Calculated properties

1. outward migration of oxygen at Ru(0001), O_sub → O_ads between lowest-energy sites, starting depth ≤ 2.15 Å, weakest-bound of 9 adatoms per cell (15.7 nm⁻²), the rest coadsorbed: BEEF-vdW on rescaled rev-vdW-DF2 geometries (remark: not checked against measurements) overall classical barrier height (ZPE excluded) 2.31 eV
2. OH-covered amorphous HfO2 (6.7 nm⁻²), etch step *Hf + *OH + HCl(g) → *Hf-Cl + H2O(g) (HCl turning OH into H2O), 1.19 nm² surface cell: rev-vdW-DF2//r2SCAN+rVV10 (remark: not checked against measurements; a barrierless path may exist; a better way to the gas may need less; a higher saddle may lie on the way; a lower path may exist; one patch of a glass that a learned potential made; the saddle covers only a later part of the step) effective barrier including desorption, defined as the largest rise from any state to a later state 1.04 eV
3. amorphous SiO2 with 4.1 OH per nm², etch step (*O)SiF3 + HF(g) + NH3(g) → *OH + NH3(g) + SiF4(g) (HF breaking the last Si-O back bond, with NH3 as the proton's relay; once the site has reacted with 1 HF), at a site where one Si atom starts bonded to F at 1.56, F at 1.57, F at 1.57, O at 1.59 Å, 1.45 nm² cell: r2SCAN+rVV10 (remark: this method missed its lab check on barriers; a barrierless path may exist; a better way to the gas may need less; a higher saddle may lie on the way; one patch of a glass that a learned potential made; one site of one small amorphous model; the saddle covers only a later part of the step; the surface is metastable, as it has a lower form) effective barrier including desorption, defined as the largest rise from any state to a later state 1.72 eV